formula  space group  theory  lowest optical-branch frequency at the BZ center (negative for an imaginary mode) [cm-1]
Y<sub>4</sub>AsSbBi<sub>2</sub>  P2/m  r2SCAN  61.15